Computed values

Task: estimate the r2SCAN result for Pd2NiIn4 (R-3m) (remark: doubtful: two programs disagree under PBEsol).
Answer: density 8.576 g/cm^3